rhombohedral francium chromium selenide (FrCrSe2) (R3m, no. 160), (11-20) surface, 5.8 Å film by r²SCAN => average nearest-neighbor distance 2.762 Å, film thickness measured between the outermost atomic centers 5.537 Å, shortest nearest-neighbor distance 2.420 Å
tetragonal Nb6NiCu intermetallic (I4/mmm, no. 139), neutral V_Cu, 32-atom cell by SG4 => DOS near EF (about ±0.4 eV) 1.009 states/eV per atom